First-principles data

HfSiO₄ [I4₁/amd], Ni replacing Si (Ni_Si) by DD-RSH-CAM => shortest Ni–O separation, defect charge +1 1.71 angstrom, off-center distance of the Ni dopant, charge state +1 0.25 angstrom, shortest Ni–O separation, defect charge 0 1.74 angstrom, off-center distance of the Ni dopant, charge state 0 0.18 angstrom, shortest Ni–O separation, defect charge -1 1.78 angstrom, off-center distance of the Ni dopant, charge state -1 0.00 angstrom
cubic Sc₂O₃ [Ia-3], Ni at an interstitial site (Niᵢ) by r²SCAN => shortest Ni–O separation, defect charge +4 1.91 angstrom, shortest Ni–O separation, defect charge +3 1.91 angstrom, shortest Ni–O separation, defect charge +2 2.07 angstrom, shortest Ni–O separation, defect charge 0 1.87 angstrom
normal spinel MgAl₂O₄, Ni replacing Al (Ni_Al) by HSE06 => shortest Ni–O separation, defect charge +1 1.87 angstrom, off-center distance of the Ni dopant, charge state +1 0.00 angstrom, shortest Ni–O separation, defect charge 0 1.89 angstrom, off-center distance of the Ni dopant, charge state 0 0.00 angstrom, shortest Ni–O separation, defect charge -1 2.05 angstrom, off-center distance of the Ni dopant, charge state -1 0.00 angstrom
ordered Mg₀.₅Zn₀.₅O [Pmc2₁], Ni replacing Zn (Ni_Zn), atomically ordered alloy by DD-RSH-CAM (remark: this charge state isn't settled) => shortest Ni–O separation, defect charge 0 1.99 angstrom, off-center distance of the Ni dopant, charge state 0 0.03 angstrom